Within PBEsol, rutile-type TiO<sub>2</sub> with 1 Sn substituted for Ti per 8 formula units (stress-free, space group C2/m, the ideal rutile cell's axes a ≤ b, single domain at 0 K and fixed strain) (remark: the same calculation in r2SCAN+rVV10 missed its lab check; undoped rutile TiO2 comes out much too soft) is found to have an effective dielectric constant along the c axis over a ±1 MV/cm field range of 215, a polarization change ΔP along c under an applied field of 1 MV/cm of 18.93 μC cm⁻² and a c-axis energy storage density (ESD) at 1 MV/cm of 8.21 J/cm³.

perovskite SrTiO<sub>3</sub> with 1 La_Sr and 1 Na_Sr substitutions in 8 formula units (lowest arrangement found, stress-free, space group P-4m2, pseudocubic axes a ≤ b ≤ c, single domain at 0 K and fixed strain) was studied in LDA (remark: the same calculation in r2SCAN+rVV10 missed its lab check; functionals disagree on whether it's polar; omits the quantum motion that keeps real SrTiO3 non-polar), where its effective dielectric constant along the c axis over a ±1 MV/cm field range equals 170, its polarization change ΔP along c under an applied field of 1 MV/cm equals 14.98 μC cm⁻² and its c-axis energy storage density (ESD) at 1 MV/cm equals 5.99 J/cm³.

rutile-type TiO<sub>2</sub> with 1 Sn substituted for Ti per 8 formula units ((110) film coherently strained to SnO<sub>2</sub>, space group Cm, ideal rutile axes with a ≤ b, single domain, constant strain, T = 0 K) was studied in LDA (remark: the same calculation in r2SCAN+rVV10 missed its lab check; the cell is polar, so this may be a frozen ferroelectric's response; undoped rutile TiO2 comes out much too soft), where its out-of-plane dielectric constant between fields of ±1 MV/cm equals 71.6, its out-of-plane induced polarization at 1 MV/cm equals 6.25 μC cm⁻² and its capacitive energy density at 1 MV/cm (E ⊥ film plane) equals 2.97 J/cm³.

perovskite-type KTaO<sub>3</sub> ((001) film at +2% biaxial strain, space group Amm2, pseudocubic axes a ≤ b, single domain at 0 K and fixed strain) was studied in PBEsol (remark: the same calculation in r2SCAN+rVV10 missed its lab check; the cell is polar, so this may be a frozen ferroelectric's response; the soft mode is very sensitive to the pseudopotentials), where its out-of-plane dielectric constant between fields of ±1 MV/cm equals 52.3, its out-of-plane induced polarization at 1 MV/cm equals 4.54 μC cm⁻² and its capacitive energy density at 1 MV/cm (E ⊥ film plane) equals 2.28 J/cm³.

rutile TiO2 with 2 Ga for Ti and 1 O vacancy in 8 formula units (lowest arrangement found, (110) film clamped to the lattice of MoO2, space group P1, the ideal rutile cell's axes a ≤ b, single domain at 0 K and fixed strain) was studied in PBEsol (remark: the same calculation in r2SCAN+rVV10 missed its lab check; for one orientation of the dopants; the cell is polar, so this may be a frozen ferroelectric's response; undoped rutile TiO2 comes out much too soft), where its out-of-plane dielectric constant between fields of ±1 MV/cm equals 36.7, its out-of-plane induced polarization at 1 MV/cm (stiffer sense) equals 3.15 μC cm⁻² and its stored energy density at an out-of-plane field of 1 MV/cm in the stiffer direction equals 1.58 J/cm³.

Within LDA, a (001) superlattice of rutile TiO2 and HfO2 (7 and 1 cation planes in turn, stress-free, space group Pmna, the ideal rutile cell's axes a ≤ b, single domain at 0 K and fixed strain) (remark: the same calculation in r2SCAN+rVV10 missed its lab check; undoped rutile TiO2 comes out much too soft) is found to have a dielectric constant perpendicular to the layers from a finite difference between ±1 MV/cm of 206, an induced polarization perpendicular to the layers at E = 1 MV/cm of 18.13 μC cm⁻² and a capacitive energy density with an electric field of 1 MV/cm across the layers of 8.58 J/cm³.

perovskite-type LaAlO<sub>3</sub> ((001) film, -2% epitaxial strain, I4/mcm phase, pseudocubic a ≤ b, monodomain, at constant strain and T = 0 K) was studied in PBEsol (remark: not checked against measurements), where its out-of-plane dielectric constant between fields of ±1 MV/cm equals 28.5, its out-of-plane induced polarization at 1 MV/cm equals 2.44 μC cm⁻² and its capacitive energy density at 1 MV/cm (E ⊥ film plane) equals 1.22 J/cm³.

Within r2SCAN+rVV10 with PBEsol's Born charges and ε∞, a perovskite SrTiO<sub>3</sub>/LaAlO<sub>3</sub> (001) superlattice (1 and 1 cation planes in turn, stress-free, space group P4bm, pseudocubic axes a ≤ b, single domain at 0 K and fixed strain) (remark: this method missed its lab check; omits the quantum motion that keeps real SrTiO3 non-polar) is found to have a dielectric constant perpendicular to the layers from a finite difference between ±1 MV/cm of 26.7, a polarization induced by 1 MV/cm (normal to the layers, in the stiffer sense) of 2.27 μC/cm², an energy density stored at 1 MV/cm (normal to the layers, in the stiffer sense) of 1.12 J/cm³, a polarization induced by 1 MV/cm (normal to the layers, in the softer sense) of 2.28 μC/cm² and an energy density stored at 1 MV/cm (normal to the layers, in the softer sense) of 1.14 J/cm³.

perovskite-type SrTiO<sub>3</sub> (coherent (111) film at -1% biaxial strain, one P-1 domain, pseudocubic axes a, b, c from shortest to longest, 0 K, strain held constant) was studied in LDA (remark: the same calculation in r2SCAN+rVV10 missed its lab check; functionals disagree on whether it's polar; the soft mode is very sensitive to the pseudopotentials; omits the quantum motion that keeps real SrTiO3 non-polar), where its out-of-plane dielectric constant between fields of ±1 MV/cm equals 199, its out-of-plane induced polarization at 1 MV/cm equals 17.57 μC cm⁻² and its capacitive energy density at 1 MV/cm (E ⊥ film plane) equals 7.10 J/cm³.

Ruddlesden-Popper Sr2TiO4 ((001) film clamped to the lattice of LaNiO3, space group I4/mmm, the ideal Ruddlesden-Popper cell's axes a ≤ b, single domain at 0 K and fixed strain) was studied in r2SCAN+rVV10 with PBEsol's Born charges and ε∞ (remark: this method missed its lab check), where its out-of-plane dielectric constant between fields of ±1 MV/cm equals 21.6, its out-of-plane induced polarization at 1 MV/cm equals 1.82 μC cm⁻² and its capacitive energy density at 1 MV/cm (E ⊥ film plane) equals 0.92 J/cm³.

Within LDA, a rutile TiO<sub>2</sub>/HfO<sub>2</sub> (110) superlattice (3 and 1 cation planes in turn, stress-free, space group Pm, the ideal rutile cell's axes a ≤ b, single domain at 0 K and fixed strain) (remark: the same calculation in r2SCAN+rVV10 missed its lab check; the rutile cell can't hold a distortion that may lower it; the cell is polar, so this may be a frozen ferroelectric's response; its symmetry isn't settled; undoped rutile TiO2 comes out much too soft) is found to have a dielectric constant perpendicular to the layers from a finite difference between ±1 MV/cm of 93.8, an induced polarization perpendicular to the layers at E = 1 MV/cm of 8.22 μC cm⁻² and a capacitive energy density with an electric field of 1 MV/cm across the layers of 4.00 J/cm³.

Within r2SCAN+rVV10 with PBEsol's Born charges and ε∞, rutile-type TiO<sub>2</sub> with 2 Ce substituted for Ti per 8 formula units (one quasi-random cell, stress-free, space group P1, the ideal rutile cell's axes a ≤ b, single domain at 0 K and fixed strain) (remark: this method missed its lab check; the rutile cell is partly reconstructed; the cell is polar, so this may be a frozen ferroelectric's response; undoped rutile TiO2 comes out much too soft) is found to have a differential permittivity along a averaged over fields from −1 to +1 MV/cm of 72.1, a P(1 MV/cm) − P(0) along a in the stiffer sense of 6.08 μC cm⁻², a W<sub>st</sub> (1 MV/cm, E ∥ a, stiffer sense) of 3.00 J/cm³, a change in a-axis polarization from 0 to 1 MV/cm for the field polarity with the larger response of 6.52 μC cm⁻² and an energy storage density at 1 MV/cm along the a axis, in the softer sense of 3.29 J/cm³.